Calculated properties

Formula & Space group & Case & Method & Remark & Theoretical band gap [eV] & experimental value \\
\hline
NdY$_{2}$O$_{4}$Cl & P4/mmm, #123 & - & HSE06 & - & 2.6 & - \\
pyrite-type SiN$_{2}$ & - & biaxially strained by -1.2% in the (001) plane & GFN1-xTB (tight binding) & - & 7.0 & - \\
Ag$_{2}$MoBr$_{6}$ & R$\bar{3}$, #148 & - & HSE06 & doubtful & 0.3 & - \\
CaInBr$_{3}$ & R3m, #160 & - & GW (G0W0@r2SCAN) & - & 5.7 & - \\
CdBAsO$_{5}$ & P3$_{1}$21, #152 & - & HSE12s & - & 4.0 & - \\
Mo$_{3}$Cu & Pm$\bar{3}$n, #223 & cell parameters taken from Mo$_{3}$Pt & HSE06 & - & 0.0 & - \\
Ta$_{6}$W$_{5}$Ru & Immm, #71 & - & PBEsol & - & 0.0 & - \\
Nb$_{7}$Mo & P4/mmm, #123 & biaxially strained by +0.75% in the (110) plane & r2SCAN+D3(BJ) & - & 0.0 & - \\
stannite CZGeSe & I$\bar{4}$2m, #121 & biaxially strained by +1.5% in the (110) plane & HSE06 & - & 0.8 & unstrained Cu2ZnGeSe4 (phase not stated): band gap = 1.57 eV (300 K, direct, average or recommended value) \\
wurtzite magnesium telluride & - & +5.4% shear deformation between [1$\bar{1}$00] and [11$\bar{2}$0] & PBEsol & - & 2.3 & unstrained MgTe (β, wurtzite, P63mc): band gap = 3.49 eV (direct) \\
CsLaTi$_{2}$O$_{6}$ & P4/mmm, #123 & - & HSEsol & - & 3.0 & - \\
MnCo$_{2}$Ni$_{5}$ & Cmmm, #65 & - & PBEsol & - & 0.0 & - \\
NaBeAs & P6$_{3}$/mmc, #194 & - & HSE06 & - & 2.0 & - \\
GaAl$_{3}$P$_{4}$ & Pmm2, #25 & biaxially strained by -0.75% in the (100) plane & GW (G0W0@r2SCAN) & - & 2.4 & - \\
BaSrGeAs$_{2}$ & P2$_{1}$, #4 & - & LDA & - & 0.6 & - \\
GaAl$_{3}$SbAs$_{3}$ & P3m1, #156 & biaxially strained by +2.4% in the (0001) plane & HSE06 & - & 0.5 & - \\
CuCd$_{2}$GaS$_{4}$ & I$\bar{4}$2m, #121 & -1% uniaxial strain parallel to [001] & PBEsol0 & - & 2.5 & - \\
CrIrCoSn & F-43m & - & r²SCAN & - & 0.0 & - \\
MoH3F3 & R3m & - & r2SCAN+rVV10 & - & 2.9 & - \\
Ti$_{2}$CrCN$_{2}$ & Fmm2, #42 & under 4 GPa pressure & r2SCAN+rVV10 & - & 0.0 & - \\
Cs2UO2Cl4 & C2/m & +4.5% biaxial strain in the (010) plane & PBEsol+U+SOC & - & 2.9 & - \\
Ba$_{2}$SrS$_{3}$ & P$\bar{3}$m1, #164 & - & LDA & - & 1.9 & - \\
CdZn$_{3}$Se$_{3}$Te & R3m, #160 & - & PBEsol & - & 0.5 & - \\
AlSb (aluminium antimonide) & R$\bar{3}$m, #166 & under 6 GPa pressure & TPSS & - & 0.0 & AlSb (sphalerite, F-43m) at ambient pressure: band gap = 1.6 eV (298 K) \\